First-principles data

Formula	Symmetry	Case	Functional	Remark	Result
tantalum disilicide	P6₂22	titanium diffusion by exchange with a vacancy, substitutional on the Ta site, paired with V_Ta	PBEsol on r2SCAN geometries	not checked against measurements; an upper bound; activation energies built on it missed their lab check	diffusion barrier along [001] 5.56 eV; upper bound on the barrier to 3D long-range migration, Em 5.60 eV; peak energy of the highest impurity–vacancy exchange step, measured from the most strongly bound impurity–vacancy pair 4.57 eV
α-cristobalite SiO2(101) with 4.9 Si-CH3 per nm²	-	etch step (*O)3Si(CH3) + HF(g) → (*O)3SiF + CH4(g) (HF replacing CH3), 1.63 nm² cell	r2SCAN+rVV10	-	change in zero-point energy from the adsorbed state to the transition state -0.08 eV; ZPE correction to the transition-state energy (vs. separated reactants) -0.01 eV; ZPE correction to E_ads before reaction 0.08 eV; difference in zero-point vibrational energy between the separated products and the separated reactants 0.04 eV
gaseous SiHMe	-	name: hydrido(methyl)silicon	ωB97M-V without VV10//ωB97X-D3(BJ)	-	permanent electric dipole moment 0.98 D
AlCl3 adsorbed on bare Pt(111)	-	coverage 0.94 per nm², intact	rev-vdW-DF2	-	length of the shortest adsorbate-to-surface Al-Pt bond 2.41 Å
outward diffusion of B at the Ru/Si-terminated CsCl-type RuSi(110) surface	-	1.4 B atoms/nm², from its most stable site up to 2.15 Å deep to that on the surface	rev-vdW-DF2	not checked against measurements; a host atom moved far off its site	overall classical barrier height (ZPE excluded) 0.03 eV; ΔE_ZPE (transition state minus initial state) -0.02 eV; ν0(300 °C) 5.2e+12 s⁻¹
S-adsorbed Ru(0001) (θ = 7.9 S/nm², initially adsorbate-free surface)	-	reaction 1/2 S2(g) → S(surface), 0.76 nm² supercell	RPBE//r2SCAN+rVV10	r2SCAN+rVV10 missed its lab check	average ΔE of reaction over the coverage range from zero to the present coverage -2.41 eV; average ΔE of reaction over the coverage range from 5.3 per nm² to the present coverage -1.73 eV
ZrO₂ in the polar orthorhombic Pca2_1 structure with Al replacing 3.12% and Ga replacing 3.12% of the cations, charge-balanced by vacancies on 1.56% of the O sites	-	fully relaxed, one Zr₃₀AlGaO₆₃ SQS, uniform shift-across (SA) switching path through Pbcm, O passing through the cation planes	DFT (PBEsol)	the same calculation in r2SCAN+rVV10 missed its lab check; real films switch at far lower fields	homogeneous-switching coercive field from the path's steepest slope, forward 15.1 MV/cm; intrinsic coercive field from the maximum slope of the switching path, backward 13.1 MV/cm
non-crystalline Ru₃₅Al₆₅	-	quenched from the liquid, stationary atoms	LDA + Kubo-Greenwood on PBEsol geometries	the same calculation in r2SCAN missed its lab check on glasses; the true value may be far higher, owing to localization; one sample is partly crystalline; a learned potential made the glass	ρ0 320 uOhm cm
tetragonal (P42/nmc) Hf0.5Zr0.5O2 with Ca on 3.12% of the cation sites and compensating vacancies on 1.56% of the O sites	-	clamped to the polar phase's (111) plane at -1% biaxial strain, in its own lowest orientation, one quasi-random Zr16Hf15CaO63 cell	r2SCAN+rVV10	the tetragonal cell is distorted, and is tetragonal only on average	mean atomic charge of Ca from Bader analysis 1.59 e; mean atomic charge of Hf from Bader analysis 2.73 e; mean atomic charge of Zr from Bader analysis 2.69 e; mean atomic charge of O from Bader analysis -1.36 e
aminated monoclinic HfO2(001), with 3.8 bridging NH2 and 3.8 bridging OH per nm²	-	etch step *Hf + *OH + HF(g) → *Hf-F + H2O(g) (HF turning OH into H2O), 1.06 nm² cell	HSE06-D3(BJ)//r2SCAN+rVV10	not checked against measurements; other bonds change too; the surface is metastable, as it has a lower form	net reaction energy including product desorption, relative to the separated reactants -0.25 eV; reaction energy before product desorption, relative to the separated reactants -0.61 eV; E_des of the gaseous product 0.35 eV
ruthenium monoaluminide	Pm-3m	freestanding (110) thin film (t = 2.32 nm), 11 monolayers, 300 K, transport along [1-10]	PBEsol + non-self-consistent spin-orbit coupling on rescaled r2SCAN geometries	not checked against measurements; functionals differ widely on its moments	ballistic conductance per width G/W at -0.2 eV relative to the Fermi level 27.8 G₀/nm; ballistic conductance per width G/W at -0.1 eV relative to the Fermi level 26.8 G₀/nm; ballistic conductance per width G/W at +0.1 eV relative to the Fermi level 23.9 G₀/nm; ballistic conductance per width G/W at +0.2 eV relative to the Fermi level 21.6 G₀/nm
amorphous InGaZnO4 of low density (5.53 g/cm³)	-	O atom (bonded to 5 Zn; 2.52 Å from the defect) at interstitial H (charge -1; as H on metal; nearest metals Zn at 1.7 Å, Zn at 1.9 Å, Zn at 2.1 Å, Ga at 2.7 Å and Zn at 2.7 Å)	HSE06 on r2SCAN geometries	such values missed their lab check; a learned potential made the glass; usually not the lowest form at this charge	¹⁷O quadrupole coupling constant (C_Q) 3.29 MHz
formation of [MoF₆]²⁻ from [MoF₅(H₂O)]⁻ and F⁻ with loss of H₂O in aqueous solution	-	-	r2SCAN-D4/SMD//B3LYP-D4 with 12 explicit outer waters	the same calculation in ωB97M-V/SMD missed its lab check; the method's mean absolute error on like measurements is 1.9 log units	lg K for complex formation at 25 °C -1.9
gas-phase dissociative electron attachment e⁻ + ZnH(NEt2) → ZnH + NEt2⁻	-	-	B2GP-PLYP-D3(BJ)//ωB97X-D3(BJ)	not checked against measurements	thermochemical reaction threshold ΔE(0 K) 2.44 eV
hydroxylated m-ZrO₂(-111) slab carrying 4.5 bridging OH per nm²	-	reaction C6H11* + H2 → C6H12 + H* at a full inhibitor layer of 3-hexyne (bound by hexyne + H* → C6H11*; 3.0 per nm²), surface cell area 1.33 nm²	ωB97M-V//r2SCAN+rVV10	r2SCAN+rVV10 missed its lab check on layers' densities and losses; the reference surface relaxed to a lower form	ΔE‡ relative to the separated reactants 2.81 eV; final-state energy with products adsorbed, relative to reactants at infinite separation -0.54 eV; energy of the separated products relative to the separated reactants 0.22 eV; by-product desorption energy 0.76 eV
clean (111) surface of copper	-	Al atom (bonded to 2 C, and to 3 Cu of the surface) of intact adsorbed AlHMe2, 1.14 nm⁻² coverage	r2SCAN ΔSCF on r2SCAN+rVV10 geometries	not checked against measurements	core-level Al 2p3/2 binding-energy shift (relative to Al bonded to H and 2 C in gaseous AlHMe2, after adding the adsorbate-free surface's work function) -2.72 eV; initial-state part of the Al 2p3/2 shift (relative to Al bonded to H and 2 C in gaseous AlHMe2, after adding the adsorbate-free surface's work function) 0.49 eV; final-state (screening) part of the Al 2p3/2 shift (relative to Al bonded to H and 2 C in gaseous AlHMe2, after adding the adsorbate-free surface's work function) -3.21 eV